Crystal  Symmetry  Case  Method  Calculated electronic band gap [eV]  experiment
2H-WSe2  P6_3/mmc  under +4.5% shear between [11-20] and [0001]  DD-r2SCANH  1.5  unstrained WSe2 (2H, P63/mmc): band gap 1.2 eV (bulk, indirect)